{"formula": "loss of one Cl from adsorbed SiCl3OC(CH3)(CHC(CH3)(O)) to adsorbed SiCl2OC(CH3)(CHC(CH3)(O)) plus adsorbed Cl on Ni/Si-terminated NiSi(010) in the b < a < c setting", "xc": "harmonic transition-state theory on r2SCAN+rVV10//rev-vdW-DF2", "remark": "the same calculation in rev-vdW-DF2 missed its lab check on barriers", "log10 of the backward rate constant in s⁻¹ (300 °C, per site at unit coverages)": -4.2, "log10 of the reaction probability per collision from the gas (300 °C)": 0.0}
{"formula": "one chlorine atom introduced into the amorphous Ta50N32O18 structure", "case": "averaged over supercells, no ZPE correction", "xc": "r2SCAN", "remark": "not checked against measurements; a cell of the glass isn't fully settled; a most stable site has a host atom moved to another place, and a lower one may have been missed; a learned potential made the glass", "solution energy at the most stable site (per atom, from Cl2 gas) [eV]": -1.83}
{"formula": "tetragonal (P42/nmc) HfO2 with Sr on 3.12% of the cation sites and Ta on 6.25% of the cation sites", "case": "stress-free, one quasi-random Hf29Ta2SrO64 cell", "xc": "PBEsol", "remark": "the same calculation in r2SCAN+rVV10 missed its lab check; the tetragonal cell is distorted, and is tetragonal only on average", "energy relative to the polar Pca21 phase [meV per formula unit]": 44.6}
{"formula": "α-cristobalite SiO2(101) slab with 4.9 single Si–OH groups per square nanometer of surface", "case": "reaction B-O-H* + ZnEt2 → B-O-ZnEt* + C2H6 (next cycle's ligand exchange; following O-H* + BCl3 → O-BCl2* + HCl and then O-BCl2* + H2O → O-BCl(OH)* + HCl and then O-BCl(OH)* + H2O → O-B(OH)2* + HCl; the grafted B is bonded to one O of the surface), simulation box cross-sectional area: 1.63 nm2", "xc": "r2SCAN+rVV10", "highest occupied level of the slab (before the step, relative to vacuum) [eV]": -8.05, "lowest unoccupied level of the slab (before the step, relative to vacuum) [eV]": -1.42, "change in the cell's outward dipole (at the transition state, from the surface before the step) [e Å]": 0.03}